Calculated properties

bare Al(111), reaction SiHMe3 → SiMe3* + H* (dissociative adsorption), 1.10 nm² cell
functional: r2SCAN+rVV10
TS bond length of the Si–H bond that is cleaved: 1.89 Å
lower bound on the imaginary vibrational wavenumber of the transition state: 581 cm-1